{"formula": "reaction SiF3-OTi(OH)3 + OH⁻ (aqueous Si–O cleavage, Ti silicate cluster model)", "case": "with 3 extra explicit water molecules and 1 M etchant, via an associative route", "xc": "ωB97M-V/SMD//B3LYP-D4", "remark": "this method missed its lab check; in ωB97M-V/SMD it lies below a neighboring minimum, so is no barrier from that side; includes the metal's uptake of water; the metal may hold too few waters; forms with a further bridge, which can be much lower, were left out", "free energy of the H-transfer transition state TS3 relative to the isolated reactants at 25 °C [kJ/mol]": -46.1}
{"formula": "hexagonal GaN", "case": "potassium on the gallium site, charge 0, spin 1, about Cs symmetry, nucleus: N with 3 Ga at 1.94 to 1.96 Å and 1 K at 2.35 Å, with the most spin, mean of 2 alike", "xc": "r2SCAN on HSE06 geometries", "C_Q(¹⁴N) [MHz]": 3.47, "atomic spin population (Voronoi partitioning) [electrons]": 0.777}
{"formula": "wurtzite ZnO", "case": "complex of silver on the zinc site and magnesium on the zinc site, charge -1, atom: Ag with 4 O at 2.28 to 2.30 Å, part of the defect", "xc": "PBEsol ΔSCF on r2SCAN geometries", "remark": "such values missed their lab check, which had only other elements", "Ag 3d BE shift referenced to the silver-on-zinc defect with charge -1 [eV]": 0.05}
{"formula": "glassy InGaZnO4", "case": "O atom (neighbours Ga at 1.90 Å (which has 4 O), Zn at 1.93 Å (3 O), Zn at 2.14 Å (4 O), In at 2.19 Å (5 O)), no defects, quench #1, broadening = 1 eV, energy calibrated to expt. ZnO peak", "xc": "r2SCAN with a full core hole", "remark": "such values missed their lab check; a learned potential made the glass", "X-ray absorption onset E_onset at the O K edge (0.25 Mb criterion) [eV]": 532.57, "centre of gravity of the oxygen K-edge X-ray absorption spectrum over 528–548 eV [eV]": 538.66, "O K-edge XAS peak position (1st of 3 peaks) [eV]": 534.5, "hν at the 2nd of 3 O K-edge absorption maxima [eV]": 541.2, "energy position of peak 3 of 3 in the O K-edge absorption spectrum [eV]": 544.3}